Simulation summary

With B2GP-PLYP-D3(BJ)//ωB97X-D3(BJ), we obtain for the gas-phase ion-pair formation e⁻ + ScCl2(SH) → ScCl(SH)⁺ + Cl⁻ + e⁻ (remark: not checked against measurements) a 0 K thermochemical threshold energy of 8.60 eV.